Formula  Symmetry  System  Functional  d(H–B) for the nearest B atom among the neighbours of H and of its original site [Å]  Longitudinal spring constant between hydrogen and its nearest boron atom among the neighbors of its relaxed and initial positions [eV/Å²]  H–As distance for the 3 nearest As atoms among the neighbors of H and of its initial site [Å]  H–As stretching force constant for the 3 nearest As atoms among the neighbors of H and of its initial site [eV/Å²]  Length of each of the 2nd through 4th shortest H–B contacts, counting neighbors of H and of its unrelaxed position [Å]  H–B bond-stretching force constant (2nd to 4th closest B atoms among the neighbours of H and of its original site) [eV/Å²]
cubic BAs  F-43m  H_As center, neutral, H relaxed off the site  DFT-r2SCAN  1.18  23.0  2.65  1.1  2.72  0.4